Simulation summary

When Co on Zr's site in monoclinic ZrO2 in P21/c is calculated with DD-RSH-CAM (remark: a further charge may be stable; this method missed its lab check), the lower end of the stable charge-state range is -2 e.
We ran DFT-HSE06 on the point defect Cu(Ta) in anosovite-type tritantalum pentanitride (8f Wyckoff site, 6 N neighbours, mean distance 2.09 Å) (remark: a charge may not be stable; this method missed its lab check) and found that its lower end of the stable charge-state range is -4 e.
We ran r2SCAN with HSE06 band edges on W on Cd's site in zinc-blende CdS in F-43m (remark: a further charge may be stable) and found that its lower end of the stable charge-state range is 0.00 e.
When the point defect W(i) in tetraboron carbide in Cm, monoclinic is calculated with DD-RSH-CAM (remark: a lower state may be missing; a charge may not be stable; this method missed its lab check), the lower end of the stable charge-state range is -3 e.
We ran r2SCAN+rVV10 with HSE06 band edges on Sb on W's site in 2H-WSe2 in P63/mmc (remark: a charge may not be stable; this method missed its lab check) and found that its lower end of the stable charge-state range is -2 e.
When the point defect As(i) in cubic aluminium phosphide is calculated with r2SCAN with HSE06 band edges (remark: a lower state may be missing), the lower end of the stable charge-state range is -1 e.
When the point defect Bi(Mo) in molybdenite (molybdenum(IV) sulfide) in P6_3/mmc, hexagonal is calculated with DFT-HSE06 (remark: a charge may not be stable; this method missed its lab check), the lower end of the stable charge-state range is -2 e.
We ran DD-RSH-CAM on the point defect Si(Te) in 2H-molybdenum(IV) telluride in P6_3/mmc, hexagonal (remark: a lower state may be missing) and found that its lower end of the stable charge-state range is -1 e.